R8 germanium, As_Ge (site 2 of 2), 1 out of 32
functional: r2SCAN+SOC
remark: doubtful: it includes the strain energy of another functional's geometry
substitution energy: 0.26 eV

LaTi2TaO8 [I-4m2], Sb substituting for Ti (site 1 of 2), 1 in 6
functional: DFT-PBE
remark: doubtful
substitution energy: 6.90 eV